SbTe₂ (011̄3) surface [P3̄m1, no. 164]
functional: r2SCAN+D4
surface energy: 0.20 J/m2

CaTi2Rh3 [P4/mmm]
functional: r2SCAN meta-GGA
volume: 16.6 Å³/atom

Ti₃O₅ (trititanium pentaoxide) [C2/m, no. 12]
functional: r2SCAN+rVV10, from the elastic constants
longitudinal sound speed of a polycrystal: 8.29 km/s
shear sound speed of a polycrystal: 4.38 km/s
Debye temperature from the elastic constants: 651 K

Ni₃PdSn₄ (0 0 1) surface [P2₁/m, no. 11], nonmagnetic calculation
functional: r2SCAN meta-GGA
work function: 4.28 eV

Pd4Cu3Sb [Pmma]
functional: r2SCAN+rVV10
magnetic moment: 0.00 μB/atom

Sr₂₄Hf₆O₃₅Te [P1, no. 1]
functional: r2SCAN meta-GGA
bulk modulus: 84 GPa

orthorhombic yttrium orthochromite
functional: r2SCAN+U
shear modulus: 106 GPa
Young's modulus: 272 GPa

rock-salt manganese monotelluride
functional: r2SCAN meta-GGA
formation energy: -0.52 eV/atom
experiment: MnTe (P63/mmc): formation enthalpy -26.2 kcal/mol (298 K, vaporisation measurements)

hcp elemental magnesium [P6₃/mmc, no. 194]
functional: r2SCAN+rVV10
formation energy: 0.00 eV/atom

CuGa₂Te₄ (1 0 0) surface [I4̄, no. 82]
functional: r2SCAN meta-GGA
ionization potential: 4.50 eV

AcGaO₃ [Pm3̄m, no. 221]
functional: HSE06 hybrid DFT
calculated least direct gap: 5.13 eV
density: 9.40 g/cm³
energy above competing phases: -5 meV/atom

ScPd₅Sn [P4/mmm, no. 123], H interstitial
functional: r2SCAN meta-GGA
binding energy of one added H atom: 0.06 eV
volume that one added H atom takes up: 1.7 Å³
change of the cell's net moment with one H atom added: 0.00 μB

Pd₂As [P6̄2m, no. 189]
functional: r2SCAN meta-GGA
bulk modulus: 153 GPa

2H-strontium nickelate (101̄0) surface
functional: r2SCAN+U
adsorption energy of H2O on a metal or metalloid ion: -0.94 eV
adsorption energy of NH3 on a metal or metalloid ion: -0.71 eV
adsorption energy of H2O on a metal or metalloid ion less that of NH3: -0.23 eV

Pd₅GaAl₂ (2 2 1) surface [Cmmm, no. 65]
functional: r2SCAN meta-GGA
surface energy: 1.40 J/m2

ordered W₀.₂₅Mo₀.₇₅ (1 1 0) surface [Fm3̄m, no. 225]
functional: r2SCAN meta-GGA
adsorption energy of H2O by r2SCAN: -0.68 eV
adsorption energy of NH3 by r2SCAN: -1.06 eV
adsorption energy of H2O less that of NH3 by r2SCAN: 0.376 eV